First-principles data

- BaAuGa2 (R-3m), (11-20) face, 8.8 Å film: TM density of states within about 0.2 eV of the Fermi energy 0.501 states/eV per atom
- hexagonal HoH3O3, (0001) face, 3.5 Å film: PET-OMat-S (machine-learned potential) γ_surf 0.16 J/m2
- Mn2TiS4 (C2/m), (110) face, 9.4 Å film: PBEsol work function φ 5.05 eV
- Ti4GaAlN2 (P-6m2), neutral titanium-site vacancy (site 2 of 2), 32-atom cell: PBEsol density of states within about 0.4 eV of the Fermi energy 0.412 states/eV per atom
- HfIr3B4 (P-3): HISS density of states within about 0.4 eV of the Fermi energy 0.191 states/eV per atom
- HfTi4MoN6 (C2/m), (100) surface, 4.5 Å film: r2SCAN+D3(BJ)-ATM γ_surf 3.17 J/m2
- MoN2 (P-6m2), Se substituting for N, 1 in 36: vdW-DF2 substitution energy E_sub 4.84 eV
- NiCu2Al (P4/mmm), indium on the aluminum site, 1 in 8: PET-OMat-S (machine-learned potential) substitution energy E_sub 1.23 eV
- Ti5Co3 (P4/mmm), molybdenum on the titanium site (site 1 of 3), 1 in 20: r2SCAN density of states within about 0.4 eV of the Fermi energy 0.766 states/eV per atom, degree of spin polarisation around E_F 17.13 %, total spin magnetic moment of the cell 10.38 μB, highest spin moment of any atom 1.446 μB
- Hf2BN (Cmcm), neutral hafnium-site vacancy (5-fold site), 32-atom cell, from the pure elements: HSE06 (remark: doubtful: it includes the strain energy of another functional's geometry) formation energy 2.34 eV
- GaAlBP3 (P3m1), neutral Al-on-B antisite, 54-atom cell, from the pure elements: HSE06 formation energy -2.08 eV
- Pd4Cu3Al2 (P-3m1): HSE06 density of states within about 0.2 eV of the Fermi energy 0.155 states/eV per atom
- MoCr8 (I4/mmm), (101) face, 5.4 Å film: HSE06 calculated band gap E_g 0.00 eV
- A15 Mo3Sn (Pm-3n): PBEsol density of states within about 0.4 eV of the Fermi energy 0.576 states/eV per atom
- NaScP2S6 (Fdd2), germanium on the phosphorus site, 12.5% Ge: SCAN0 calculated widest DOS gap near the Fermi level E_F 2.812 eV, calculated occupied-unoccupied gap 1.705 eV, total spin magnetic moment of the cell 1 μB, highest spin moment of any atom 0.112 μB
- In4GaAs5 (I-4m2), (100) face, 6.4 Å film: r2SCAN ionization energy 5.08 eV
- PtNiAl3 (P3m1): optB88-vdW density of states within about 0.4 eV of the Fermi energy 0.231 states/eV per atom
- stannite Cu2ZnGeS4 (I-42m), chromium on the zinc site, 1 in 5: r2SCAN+rVV10 total spin magnetic moment of the cell 4 μB, highest spin moment of any atom 3.422 μB
- Sc8C2O (C2/m): r2SCAN density of states within about 0.4 eV of the Fermi energy 0.984 states/eV per atom
- BiInSb2Te6 (P1), neutral tellurium-site vacancy (site 3 of 6), 30-atom cell, from the pure elements: PET-OMat-S+D3(BJ) (machine-learned potential) (remark: doubtful) formation energy 1.38 eV
- MnCoZn2 (P4mm), neutral zinc-on-manganese antisite defect, 32-atom cell, from the pure elements: SevenNet-0 (machine-learned potential) formation energy -0.12 eV
- Sc3NO3 (P21/m), (010) face, 6.3 Å film: LDA (remark: doubtful: it includes the strain energy of another functional's geometry) γ_surf 2.16 J/m2
- MgMnTeO6 (P312), neutral Te interstitial, 27-atom cell: r2SCAN (remark: not the ground state) total spin magnetic moment of the cell 7 μB, highest spin moment of any atom 2.371 μB
- KH4F5 (C2/c), Ra substituting for K, 1 in 4: r2SCAN+SOC calculated widest DOS gap near the Fermi level E_F 8.021 eV, calculated occupied-unoccupied gap 0.000 eV